Simulation summary

crystal  case  functional  result
rearranged form of bare β-Si3N4(0001)  recoil ejection of N from the surface, kick 25° from the outward normal at a random open azimuth to the N atom, which has 2 N-Si bonds to the surface and is outermost, 1.50 nm² cell at 0 K, one trajectory after a recoil of 9.981 eV  r²SCAN molecular dynamics  force pulling the N back (at 5.5 fs) 5.17 eV/Å; force pulling the N back (at 10.93 fs) 6.91 eV/Å; force pulling the N back (at 19.22 fs) 2.80 eV/Å; force pulling the N back (at 32.82 fs) 1.42 eV/Å; force pulling the N back (at 53.47 fs) 0.50 eV/Å
bare TiN(100) slab  recoil ejection of N from the surface, one trajectory with 9.635 eV imparted along the outward normal to the topmost atom, N, held to the surface by 5 N-Ti bonds, 0.71 nm² surface cell at 0 K  r²SCAN molecular dynamics  force pulling the N back (at 4.76 fs) 3.16 eV/Å; force pulling the N back (at 9.96 fs) 4.24 eV/Å; force pulling the N back (at 14.99 fs) 4.71 eV/Å; force pulling the N back (at 22.7 fs) 3.15 eV/Å; force pulling the N back (at 33.5 fs) 1.64 eV/Å; force pulling the N back (at 45.77 fs) 0.55 eV/Å
bare AlN(10-10) slab  recoil ejection of N from the surface, one trajectory with 11.28 eV imparted along the outward normal to the topmost atom, N, held to the surface by 3 N-Al bonds, 0.93 nm² surface cell at 0 K  r²SCAN molecular dynamics  force pulling the N back (at 51.02 fs) 0.73 eV/Å; force pulling the N back (at 61.87 fs) 0.40 eV/Å; force pulling the N back (at 75.2 fs) 0.21 eV/Å